Cu2PdCo4Ni (P4/mmm) | DFT (r2SCAN) | DOS within ~0.4 eV of EF 0.839 states/eV per atom | spin polarisation near the Fermi level -69.71 % | maximum site-projected spin moment 2.015 μB
La4Ni3Sb8 (Fmm2, orthorhombic), neutral missing Ni atom (site 1 of 2), 30-atom host supercell | AM05 | DOS within ~0.4 eV of EF 0.600 states/eV per atom
BaMg6Al2 (P4/mmm, tetragonal) | HSEsol | DOS within ~0.4 eV of EF 0.350 states/eV per atom | G_VRH 27.66 GPa | E_Hill 67.08 GPa | single-crystal elastic constant C11 83.42 GPa | single-crystal elastic constant C12 7.61 GPa | single-crystal elastic constant C13 29.54 GPa
HfZr3Al2C2 (P3m1, trigonal) | hybrid DFT (HSE06) | DOS within ~0.4 eV of EF 0.257 states/eV per atom
α-Ti3AlC2, Na dopant on a Ti site (3-fold site), 1-in-24 replacement | DFT (PBEsol) | DOS within ~0.4 eV of EF 0.378 states/eV per atom
Hf2AgS4 (Fd-3m, cubic) | DFT (LDA) | DOS within ~0.4 eV of EF 0.387 states/eV per atom
MgTi5Ni6 (C2/m, monoclinic) | mBEEF | DOS within ~0.4 eV of EF 0.906 states/eV per atom
Nb5Si3 (Fmmm), Cr substituting for Si (9-fold site), 1 in 12 | DFT (r2SCAN) | DOS within ~0.4 eV of EF 0.463 states/eV per atom
Y2Pt6P (C2/m, monoclinic), neutral Pt self-interstitial, 36-atom host supercell | optB88-vdW | DOS within ~0.4 eV of EF 0.398 states/eV per atom
Ti2CdAu (P21/m) | DFT (r2SCAN) | DOS within ~0.4 eV of EF 0.685 states/eV per atom
ScPdNi4 (F-43m), Y substituting for Sc, 1 in 4 | DFT (LDA) | DOS within ~0.4 eV of EF 1.322 states/eV per atom
PdNi2Ag3In9 (P3m1, trigonal), neutral missing Ni atom (next to 3 Ag and 8 In), 45-atom host supercell | r2SCAN+rVV10 | DOS within ~0.4 eV of EF 0.293 states/eV per atom
ZrCo2BSi (I4mm, tetragonal) | GAM | DOS within ~0.4 eV of EF 0.574 states/eV per atom
Rh7In (Fm-3m, cubic), neutral missing Rh atom (next to 12 Rh), 32-atom host supercell | r2SCAN+rVV10 | DOS within ~0.4 eV of EF 1.033 states/eV per atom
Sr2PdSn3 (Fmmm, orthorhombic), Eu dopant on a Sr site (next to 2 Pd and 10 Sn), doped with 25% europium | hybrid DFT (HSE06) | DOS within ~0.4 eV of EF 0.374 states/eV per atom | spin polarisation near the Fermi level -0.32 % | net spin magnetization integrated over the cell 7.123 μB | maximum site-projected spin moment 7.016 μB
WAl12 (Im-3, cubic), Hg dopant on an Al site, 1-in-24 replacement | DFT (r2SCAN) | DOS within ~0.4 eV of EF 0.356 states/eV per atom